Calculated properties

monolayer GeS (SnS type), at +4% strain along the zigzag axis with the other axis held, in a form that is relaxed from a start with the two planes slid opposite ways, and the metals close together between the chalcogens, on the polar form's lattice by r2SCAN+rVV10 (remark: not checked against measurements) => energy relative to the polar form 3.32 meV per 4-atom cell